Simulation summary

RbAs₂F₇ in C2, No. 5
functional: HSE06 hybrid DFT
calculated min. direct gap: 6.70 eV

K₂Cu₂SnTe₄ in Fmm2, No. 42
functional: HSE06 hybrid DFT
calculated min. direct gap: 0.85 eV